Simulation summary

The reaction B(C2H5)3(g) + H* → B(C2H5)2* + C2H6(g) (exchange with a surface group; the molecule's C atom bonds to the surface group's H atom, and the rest of the molecule stays on the surface) at a surface N adatom on H-covered InN(0001) with a 2×2 N-adatom reconstruction (1.30 nm² surface cell) was studied in r2SCAN+rVV10, where its zero-point correction to the activation barrier (from the adsorbed state) equals -0.12 eV, its zero-point correction to the transition-state energy (relative to the separated reactants) equals -0.10 eV, its zero-point correction to the adsorption energy before reaction equals 0.02 eV and its zero-point correction to the reaction energy (from the separated reactants to the separated products) equals -0.03 eV.